Computed values

[TASK] Cd4HgSeTe4 (space group I-4): CBM effective mass = 0.11 m_e
[SevenNet-0 (machine-learned potential)] Pt2CuGa3 (space group R-3c, No. 167), Cu_Ga^0 defect, 24-atom simulation cell, with respect to the elemental phases: defect formation energy = 1.18 eV
[PBEsol] CsAg2Cl3 (space group Cmcm, No. 63) (remark: doubtful): orientationally averaged effective hole mass (harmonic average) = 1.812 m_e
[WC] Y2Te3 (space group Fddd): calculated band-gap energy = 0.57 eV
[optPBE-vdW] Pb3SSe2 (space group P21/m, No. 11), (010) surface plane, t_film = 8.5 Å: ionization energy = 4.90 eV
[PBEsol] TiMoPd6 (space group Pmm2), neutral Mo vacancy, 32-atom cell, from the pure elements: defect formation energy = 1.64 eV
[BEEF-vdW] chalcopyrite AIS: G_VRH = 14.03 GPa, VRH Young's modulus = 38.27 GPa, C11 = 58.14 GPa, C12 = 41.04 GPa, C13 = 41.81 GPa, C33 = 56.92 GPa
[PBEsol] SrZnSn2 (space group P21/m, No. 11), (010) surface plane, t_film = 13.5 Å: electron work function = 3.79 eV
[PBEsol] alpha-ditantalum carbide, Au_Ta defect, 1/18 substitution: DOS within ~0.4 eV of EF = 0.311 states/eV per atom
[r2SCAN] CoPtGe4 (space group R-3m, No. 166), (11-20) surface plane, t_film = 4.1 Å: surface energy σ = 1.03 J m-2
[rMS-RPBEl] Ca2Rh3NiGa4 (space group P-4m2, No. 115), Ca_i^0 defect, supercell of 30 atoms: DOS within ~0.4 eV of EF = 0.415 states/eV per atom
[r2SCAN] Ca2Rh3CuSb4 (space group C222, No. 21), Na_Ca defect, 1/6 substitution: DOS within ~0.4 eV of EF = 0.514 states/eV per atom